Computed values

Antisite Na on the Ba sublattice in TaBa3NaO6 [R-3c, No. 167] (Δμ at the growth limit of lowest defect ΔHf) was studied in r²SCAN with HSE06 band edges, where its formation energy with Fermi level at valence band top (charge 0) equals 1.49 eV. The O vacancy in Hf3O3N2 [Cm, No. 8] (2a (0.91, 0, 0.82), allowed μi giving the lowest defect ΔHf) was studied in r²SCAN with HSE06 band edges, where its formation energy with Fermi level at valence band top (charge +2) equals -2.48 eV, its formation energy with Fermi level at valence band top (charge +1) equals -0.45 eV, its formation energy with Fermi level at valence band top (charge 0) equals 2.14 eV, its formation energy with Fermi level at valence band top (charge -1) equals 6.03 eV and its formation energy with Fermi level at valence band top (charge -2) equals 10.21 eV. Substitutional Sb on the Ge site in Mg6GeO8 [Fm-3m, No. 225] (Δμ at the growth limit of lowest defect ΔHf) was studied in r²SCAN with HSE06 band edges, where its formation energy with Fermi level at valence band top (charge +1) equals -2.74 eV and its formation energy with Fermi level at valence band top (charge -1) equals 8.07 eV. Within r²SCAN+rVV10 with HSE06 band edges, substitutional Gd on the Cd site in ordered Cd0.25Zn0.75Se [Amm2, No. 38] (Δμ at the growth limit of lowest defect ΔHf) is found to have a formation energy with Fermi level at valence band top (charge +1) of 0.18 eV and a formation energy with Fermi level at valence band top (charge 0) of 2.19 eV. Within r²SCAN with HSE06 band edges, substitutional Zr on the La site in Cu2La2O2TeS [P4mm, No. 99] (1b site (0.5, 0.5, 0.27), under growth conditions most favorable to the defect) (remark: further charges may be stable) is found to have a formation energy with Fermi level at valence band top (charge +1) of 0.33 eV. Substitutional Mo on the vanadium site in ε-silver vanadium oxide (4i site, fractional coordinates 0.15, 0, 0.15, in equilibrium with the competing phases the host would decompose into) was studied in r²SCAN with HSE06 band edges (remark: further charges may be stable), where its formation energy with Fermi level at valence band top (charge +1) equals -1.60 eV and its formation energy with Fermi level at valence band top (charge 0) equals 0.27 eV. Within r²SCAN with HSE06 band edges, W on Ta's site in Ba2LaTaO6 [C2/m] (in the growth that favours it most) (remark: further charges may be stable) is found to have a formation energy with Fermi level at valence band top (charge +1) of -3.39 eV, a formation energy with Fermi level at valence band top (charge 0) of 0.65 eV, a formation energy with Fermi level at valence band top (charge -1) of 5.11 eV, a formation energy with Fermi level at valence band top (charge -2) of 9.84 eV and a formation energy with Fermi level at valence band top (charge -3) of 15.93 eV. Substitutional Al on the Zn site in VZn2BiO6 [P-1, No. 2] (Wyckoff position 2i (0.28, 0.91, 0.59), at the chemical potential limit that most favours the defect) was studied in r²SCAN with HSE06 band edges (remark: further charges may be stable), where its formation energy with Fermi level at valence band top (charge 0) equals 1.44 eV. Gd on Pd's site in Pd(NO3)2 [P21/c] (in equilibrium with the phases into which the crystal would decompose) was studied in r²SCAN+rVV10 with HSE06 band edges, where its formation energy with Fermi level at valence band top (charge +1) equals 0.76 eV, its formation energy with Fermi level at valence band top (charge 0) equals 2.67 eV and its formation energy with Fermi level at valence band top (charge -1) equals 5.15 eV. Substitutional Al on the Ti site in TiGe2O6 [C2/c, No. 15] (Δμ at the growth limit of lowest defect ΔHf) was studied in r²SCAN with HSE06 band edges, where its formation energy with Fermi level at valence band top (charge 0) equals 1.94 eV. N on O's site in perovskite YGaO3 [Pnma] (site 8d at 0.2 0.55 0.7, in the growth that favours it most) was studied in r²SCAN with HSE06 band edges, where its formation energy with Fermi level at valence band top (charge +2) equals -0.26 eV. Within r²SCAN with HSE06 band edges, substitutional vanadium on the Na site in BeNa2B2O5 [C2/c, No. 15] (Δμ at the growth limit of lowest defect ΔHf) is found to have a formation energy with Fermi level at valence band top (charge +3) of -5.42 eV, a formation energy with Fermi level at valence band top (charge +2) of -4.96 eV, a formation energy with Fermi level at valence band top (charge +1) of -2.42 eV, a formation energy with Fermi level at valence band top (charge 0) of 3.50 eV, a formation energy with Fermi level at valence band top (charge -1) of 9.89 eV and a formation energy with Fermi level at valence band top (charge -2) of 15.74 eV. Within r²SCAN with HSE06 band edges, Fe on In's site in PrInO3 [Pnma] (in the growth that favours it most) is found to have a formation energy with Fermi level at valence band top (charge +1) of -1.03 eV. A native In interstitial in ordered In0.875Al0.125As [F-43m, No. 216] (Δμ at the growth limit of lowest defect ΔHf) was studied in r²SCAN+rVV10 with HSE06 band edges (remark: further charges may be stable), where its formation energy with Fermi level at valence band top (charge +3) equals 0.76 eV, its formation energy with Fermi level at valence band top (charge +2) equals 1.23 eV, its formation energy with Fermi level at valence band top (charge +1) equals 1.79 eV and its formation energy with Fermi level at valence band top (charge 0) equals 2.48 eV. Within r²SCAN with HSE06 band edges, antisite W on the Lu sublattice in WLu2O6 [P212121, No. 19] (4a (0.01, 0.1, 0.47), allowed μi giving the lowest defect ΔHf) (remark: further charges may be stable) is found to have a formation energy with Fermi level at valence band top (charge +3) of -8.86 eV, a formation energy with Fermi level at valence band top (charge +2) of -5.49 eV, a formation energy with Fermi level at valence band top (charge +1) of -1.82 eV, a formation energy with Fermi level at valence band top (charge 0) of 2.09 eV, a formation energy with Fermi level at valence band top (charge -1) of 6.43 eV and a formation energy with Fermi level at valence band top (charge -2) of 10.65 eV. Within r²SCAN with HSE06 band edges, a native O interstitial in Mg4Bi2O9 [P-3c1, No. 165] (in equilibrium with the host's decomposition products) is found to have a formation energy with Fermi level at valence band top (charge +2) of 0.00 eV and a formation energy with Fermi level at valence band top (charge +1) of 0.68 eV.